At the r²SCAN+rVV10 level, CaIn2Sb [No. 119] shows an ε″ (interband, 3 eV) of 13 and an ε″ (interband, 5 eV) of 4.8. At the r²SCAN level, Sr2Cu4GaGe3 [P-4m2] shows an ε″ (interband, 3 eV) of 7.1 and an ε″ (interband, 5 eV) of 7.5. According to r²SCAN, La2MgPd3Sb4 [No. 115] has an ε″ (interband, 0.5 eV) of 27, an ε″ (interband, 0.75 eV) of 18, an ε″ (interband, 1 eV) of 16, an ε″ (interband, 1.25 eV) of 16, an ε″ (interband, 1.5 eV) of 18 and an ε″ (interband, 2 eV) of 17. At the r²SCAN level, CrNiRuGa [No. 216] shows an ε″ (interband, 0.5 eV) of 47, an ε″ (interband, 0.75 eV) of 26, an ε″ (interband, 1 eV) of 34, an ε″ (interband, 1.25 eV) of 37, an ε″ (interband, 1.5 eV) of 31 and an ε″ (interband, 2 eV) of 24.